First-principles data

Ce3ONSe2 (C2/m); r²SCAN; mean Bader charge (Ce): 1.88 e; mean Bader charge (O): -1.35 e; mean Bader charge (N): -1.65 e; mean Bader charge (Se): -1.31 e
Mg₄Ag₅Ga₂ (C2/m); r²SCAN; mean Bader charge (Mg): 1.55 e; mean Bader charge (Ag): -0.99 e; mean Bader charge (Ga): -0.61 e